Calculations on an O atom (bonded to 4 Zn at 1.94 to 2.02 Å) (the lower in coupling of 2 such) in amorphous In-Zn mixed oxide with a molar In-to-Zn ratio of 1:5 (quenched sample no. 4, free of defects) with r²SCAN with semicore states (remark: such values missed their lab check; a learned potential made the glass) yield a ¹⁷O NMR quadrupolar coupling parameter C_Q of -1.51 MHz.
Calculations on an O atom (bonded to 4 Zn at 1.94 to 2.06 Å) (the higher in coupling of 2 such) in amorphous Ga-Zn mixed oxide with a molar Ga-to-Zn ratio of 1:5 (quenched sample no. 4, free of defects) with r²SCAN with semicore states (remark: such values missed their lab check; a learned potential made the glass) yield a ¹⁷O NMR quadrupolar coupling parameter C_Q of 3.09 MHz.
With HSE06 on r²SCAN geometries, we obtain for an O atom (bonded to 2 In and 1 Ga; 3.01 Å from the defect) at an O vacancy holding one H (charge +1; as H on metal; the missing O was bonded to 2 In and 1 Ga; nearest metals Ga at 1.9 Å, In at 2.3 Å, In at 2.3 Å, Zn at 3.0 Å and In at 3.7 Å) in non-crystalline In–Ga–Zn oxide with [In]:[Ga]:[Zn] = 1:2:1 (remark: such values missed their lab check; a learned potential made the glass) a ¹⁷O NMR quadrupolar coupling parameter C_Q of 6.69 MHz.
With r2SCAN, we obtain for an O atom (bonded to 3 In and 1 Ga; to 2 In and 1 Ga without the defect; 2.58 Å from the defect) at an O vacancy with one H 4.4 Å away (charge +1; as H on metal; the missing O was bonded to 2 Ga and 1 Zn; the metals nearest to the vacant site are Ga at 1.8 Å, Ga at 2.0 Å, Zn at 2.7 Å, Zn at 2.9 Å and Zn at 3.2 Å) in a-InGaZnO₄ obtained at a quenching rate of 3 K ps⁻¹ (remark: such values missed their lab check; a learned potential made the glass) a ¹⁷O NMR quadrupolar coupling parameter C_Q of 3.33 MHz and a quadrupolar asymmetry of 0.77.